crystal & space group & case & method & remark & result \\
\hline
TaNi & Pm-3m & on the lattice of TaRu & PET-OMat-S (machine-learned potential) & - & elastic stiffness coefficient c11 117.5 GPa; elastic stiffness coefficient c12 136.9 GPa; elastic stiffness coefficient c44 25.58 GPa \\
MoAs & I41md & - & SevenNet-0 (machine-learned potential) & - & elastic stiffness coefficient c11 -439.8 GPa; elastic stiffness coefficient c12 797.5 GPa; elastic stiffness coefficient c13 134.8 GPa; elastic stiffness coefficient c33 159.7 GPa; elastic stiffness coefficient c44 11.65 GPa \\
Ta3Sn & No. 221 & - & DFT (r2SCAN) & doubtful: the cell is unstable against strain in DFT & elastic stiffness coefficient c11 149.8 GPa; elastic stiffness coefficient c12 208.1 GPa; elastic stiffness coefficient c44 90.07 GPa \\
β-titanium & - & - & revPBE & doubtful: the cell is unstable against strain in DFT & elastic stiffness coefficient c11 90.39 GPa; elastic stiffness coefficient c12 111.5 GPa; elastic stiffness coefficient c44 41.73 GPa \\
silver & No. 229 & - & GFN1-xTB (tight binding) & - & elastic stiffness coefficient c11 98.50 GPa; elastic stiffness coefficient c12 114.9 GPa; elastic stiffness coefficient c44 45.53 GPa \\
hafnium germanate & No. 115 & - & DFT (PBE) & doubtful: the cell is unstable against strain in DFT & elastic stiffness coefficient c11 238.9 GPa; elastic stiffness coefficient c12 259.6 GPa; elastic stiffness coefficient c13 72.78 GPa; elastic stiffness coefficient c33 179.0 GPa; elastic stiffness coefficient c44 -665.4 GPa \\
BiMoN3 & P4mm & - & PET-OMat-S (machine-learned potential) & - & elastic stiffness coefficient c11 160.0 GPa; elastic stiffness coefficient c12 86.86 GPa; elastic stiffness coefficient c13 41.19 GPa; elastic stiffness coefficient c33 60.04 GPa; elastic stiffness coefficient c44 -65.07 GPa \\
PdAuAgIn & F-43m & - & MACE-MPA-0 (machine-learned potential) & - & elastic stiffness coefficient c11 95.02 GPa; elastic stiffness coefficient c12 109.1 GPa; elastic stiffness coefficient c44 48.92 GPa \\